Calculated properties

the pre-reaction complex for the gas-phase abstraction reaction W(CH$_{3}$)$_{6}$ + Cl → W(CH$_{2}$)(CH$_{3}$)$_{5}$ + HCl (multiplicity: doublet) was studied in ωB97X-D3(BJ), where its net unpaired spin population on the atoms from the first reactant equals 0.50.
the IrCl3···SiH3N(CH3)2 reactant complex on the gas-phase ligand-exchange pathway to Ir(N(CH3)2)Cl2 + SiH3Cl (triplet) was studied in ωB97X-D3(BJ), where its net unpaired spin population on the atoms from the first reactant equals 1.70.